cubic NTi (No. 225), free-standing 1.06 nm thick (100) film, 5 atomic layers, with 5.6 Cl atoms/nm² adsorbed in an ordered layer on the top face, 300 K, current along [011] | PBEsol on rescaled r2SCAN geometries (remark: not checked against measurements) | G_ball/W 15.5 G₀/nm | ballistic Landauer conductance per cross-sectional area G/A 1.14 ×10¹⁵ S/m² | conductance per unit cross section relative to bulk in the ballistic limit 0.902 | relative conductivity σ/σ_bulk (constant-τ approximation, same τ for both) 0.780 | ballistic conductance relative to the clean film along the same crystal direction 0.880
tetragonal Al3Ru2 (No. 139), free-standing 0.65 nm thick (110) film, 3 atomic layers, 300 K, current along [1-10] | PBEsol on rescaled r2SCAN geometries (remark: not checked against measurements) | G_ball/W 5.68 G₀/nm | ballistic Landauer conductance per cross-sectional area G/A 0.676 ×10¹⁵ S/m² | conductance per unit cross section relative to bulk in the ballistic limit 1.30 | relative conductivity σ/σ_bulk (constant-τ approximation, same τ for both) 0.888
NbP (I41md), free-standing 0.67 nm thick (100) film, 4 atomic layers, with 2.6 Cl atoms/nm² adsorbed in an ordered layer on the top face, 300 K, current along [001] | DFT (r2SCAN) (remark: not checked against measurements) | G_ball/W 1.92 G₀/nm | ballistic Landauer conductance per cross-sectional area G/A 0.222 ×10¹⁵ S/m² | conductance per unit cross section relative to bulk in the ballistic limit 8.79 | relative conductivity σ/σ_bulk (constant-τ approximation, same τ for both) 6.80 | ballistic conductance relative to the clean film along the same crystal direction 0.805
Os (P63/mmc), free-standing 0.65 nm thick (0001) film, 3 atomic layers, with 7.7 O atoms/nm² adsorbed in an ordered layer on the top face, 300 K, current along [11-20] | DFT (r2SCAN) (remark: not checked against measurements) | ballistic conductance per unit width for a Fermi level shift of -0.2 eV 7.42 G₀/nm | ballistic conductance per unit width for a Fermi level shift of -0.1 eV 7.48 G₀/nm | ballistic conductance per unit width for a Fermi level shift of +0.1 eV 7.85 G₀/nm | ballistic conductance per unit width for a Fermi level shift of +0.2 eV 7.03 G₀/nm
orthorhombic AlCu3 (No. 59), free-standing 1.26 nm thick (100) film, with the a axis shorter than b, 6 atomic layers, 300 K, current along [010] | DFT (r2SCAN) (remark: not checked against measurements) | G_ball/W 13.9 G₀/nm | ballistic Landauer conductance per cross-sectional area G/A 0.859 ×10¹⁵ S/m² | conductance per unit cross section relative to bulk in the ballistic limit 0.912 | relative conductivity σ/σ_bulk (constant-τ approximation, same τ for both) 0.756
orthorhombic HfSi2 (No. 63), free-standing 0.47 nm thick (110) film, 8 atomic layers, both faces Si-terminated and cut 0.38 Å above the next Si layer, 300 K, current along [1-10] | RPBE on rescaled r2SCAN geometries (remark: not checked against measurements) | ballistic conductance per unit width for a Fermi level shift of -0.2 eV 2.25 G₀/nm | ballistic conductance per unit width for a Fermi level shift of -0.1 eV 2.08 G₀/nm | ballistic conductance per unit width for a Fermi level shift of +0.1 eV 2.08 G₀/nm | ballistic conductance per unit width for a Fermi level shift of +0.2 eV 2.41 G₀/nm
tetragonal MoSi2 (No. 139), free-standing 1.19 nm thick (101) film, 12 atomic layers, both faces Si-terminated and cut 0.99 Å above the next Mo layer, with 7.4 Cl atoms/nm² adsorbed in an ordered layer on the top face, 300 K, current along [010] | PBEsol on rescaled r2SCAN geometries (remark: not checked against measurements; the adsorbed atoms are so close that they probably repel and overlap) | G_ball/W 4.45 G₀/nm | ballistic Landauer conductance per cross-sectional area G/A 0.292 ×10¹⁵ S/m² | conductance per unit cross section relative to bulk in the ballistic limit 2.48 | relative conductivity σ/σ_bulk (constant-τ approximation, same τ for both) 1.76 | ballistic conductance relative to the clean film along the same crystal direction 0.588
Ir (Fm-3m), free-standing 5.01 nm thick (100) film, 26 atomic layers, 300 K, current along [011] | PBEsol on rescaled r2SCAN geometries (remark: not checked against measurements) | G_ball/W 110 G₀/nm | ballistic Landauer conductance per cross-sectional area G/A 1.71 ×10¹⁵ S/m² | conductance per unit cross section relative to bulk in the ballistic limit 0.838 | relative conductivity σ/σ_bulk (constant-τ approximation, same τ for both) 0.728
hexagonal Si2V (No. 180), free-standing 1.05 nm thick (0001) film, 5 atomic layers, 300 K, current along [10-10] | DFT (r2SCAN) (remark: not checked against measurements; magnetic here, unlike the bulk, perhaps spuriously) | G_ball/W 3.94 G₀/nm | ballistic Landauer conductance per cross-sectional area G/A 0.290 ×10¹⁵ S/m² | conductance per unit cross section relative to bulk in the ballistic limit 0.720 | relative conductivity σ/σ_bulk (constant-τ approximation, same τ for both) 0.945 | relative contribution of the majority spin channel to the total ballistic conductance 43 %